## monoclinic zirconia (P2$_1$/c), Zr self-interstitial, charge +4, atom: Zr with 7 O at 1.98 to 2.47 Å and 1 Zr at 2.69 Å, part of the defect
PBEsol ΔSCF on r²SCAN geometries results
remark: such values missed their lab check, which had only other elements
Zr 3d core-level binding energy shift from the defect-free crystal: 0.33 eV